First-principles data

compound  system  functional  remark  result
Hf_Al defect near the interface between amorphous HfO2 and the amorphous Al2O3 beneath it  site in the amorphous Al2O3 film, 1.1 Å off interface 1, CN = 5 (O)  DFT-HSE06  one site in one model; a metastable level; the glass itself may hold the carrier; this method missed its lab check  transition level above valence band of amorphous HfO2 (+1/0) 5.19 eV; transition level below conduction band of amorphous HfO2 (+1/0) 0.37 eV; transition level above valence band of amorphous Al2O3 (+1/0) 5.30 eV; transition level below conduction band of amorphous Al2O3 (+1/0) 0.14 eV
an O vacancy with added Cl near the interface of amorphous HfO2 on amorphous SiO2  2.7 Å into the amorphous HfO2 from interface 1  DFT-r2SCAN  one site in one model; a metastable level in HSE06; the glass itself may hold the carrier; the same calculation in HSE06 missed its lab check  transition level above valence band of amorphous HfO2 (-1/-2) 4.16 eV; transition level above valence band of amorphous HfO2 (-2/-3) 4.30 eV